First-principles data

Calculations on Rh on the Zr site (Rh_Zr) in zircon-type ZrSiO4 (dopant-favourable growth limit, (Δμ_Rh, Δμ_Zr) = (-0.32, -8.92) eV with respect to the elements) with r2SCAN with HSE06 band edges (remark: not checked against measurements) yield a formation energy with Fermi level in mid gap of 2.38 eV.